DFT results

LAK ΔSCF on r2SCAN geometries predicts that an O atom (of a hydroxyl; neighbours In at 2.11 Å (which has 5 O), Zn at 2.12 Å (4 O), Zn at 2.42 Å (5 O); H at 0.985 Å; 0.99 Å from the defect) at interstitial H (charge -1; as a hydroxyl; nearest metals Zn at 2.3 Å, Ga at 2.5 Å, In at 2.5 Å, Zn at 2.7 Å and Ga at 2.8 Å) in amorphous 4:1:1 indium-gallium-zinc oxide (remark: a learned potential made the glass; it may ionize in a larger cell; metals trap two of the electrons, and in HSE06 such forms are almost never as stable as charge +1; without the cell's charged background, about 0.2 eV higher per unit of positive charge) has a core-level O 1s binding-energy shift (relative to its element's mean in the defect-free film) of 0.86 eV.